First-principles data

r2SCAN+rVV10 gives interstitial O at the coincidence interface of tetragonal MoSi2(110) with two sheets of graphene (one solute atom in 0.71 nm², cells matched 4:13 at the surfaces, in-plane twist 13.9°, graphene strains 2.1% and 1.8%) (remark: not checked against measurements; an idealized interface, with no sites tried inside the graphene) an E_seg at the most stable site, relative to a bulk MoSi2 interstitial site (negative = bound) of -4.46 eV. r2SCAN gives B interstitial at the (103)[010] symmetric tilt GB in C11b MoSi2 (interstitial site of lowest energy, 1 impurity atom per 0.99 nm²) (remark: not checked against measurements) an interstitial segregation energy with respect to bulk MoSi2 (negative if segregation is exothermic) of -0.90 eV. RPBE gives B (interstitial) at the CSL interface between MoSi2(110) (tetragonal) and TaN(0001) (WC prototype, Ta-terminated) (1 solute per 0.71 nm², 4:9 surface unit cell match, twist angle 0.1°, TaN strain 2.8% and 2.5%) (remark: not checked against measurements; an idealized interface, with no sites tried inside the TaN) an E_seg at the most stable site, relative to a bulk MoSi2 interstitial site (negative = bound) of -2.08 eV.